Computed values

MACE-MPA-0 (machine-learned potential) predicts that ordered PbSe0.4Te0.6 [C2/m, No. 12] (+0.5% equibiaxial strain in (001)) has an energy relative to the unstrained cell of 0.398 meV/atom and a mean in-plane stress, positive in tension of 0.379 GPa. MACE-MPA-0 (machine-learned potential) gives MgPb2Se2Te [Imm2, No. 44] (+0.75% equibiaxial strain in (010)) an energy relative to the unstrained cell of 1.109 meV/atom and a mean in-plane stress, positive in tension of 0.799 GPa.